Calculated properties

Formula; Space group; Functional; B_0 [GPa]
Cd2Zn6S6TeSe; Pm; Stillinger-Weber (force field); 83
Hg2ZnCdTe4; I-42m; PBEsol; 43
Si5Ge4Sn; Imm2; PBE; 69
Na2TaNbO6; R3; SevenNet-0 (machine-learned potential); 111
Hg2ZnTe3; Imm2; PET-OMat-S (machine-learned potential); 35
Ta3NbAs3P; C2; PET-MAD-S 1.6 (machine-learned potential); 163
ScIn3N4; Pm-3m; PBEsol; 185
Al8As3PSb4; I-4m2; PET-MAD-S 1.6 (machine-learned potential); 59
Na3Ba3BiP2; P-6; SevenNet-l3i5 (machine-learned potential); 30
NbPt2Al3; Pmc21; PBE; 160
Mg3H2Cl4; I4/mmm; PET-OMat-S (machine-learned potential); 25
FeCo8Se4S4; I4/mmm; PET-OMat-S (machine-learned potential); 121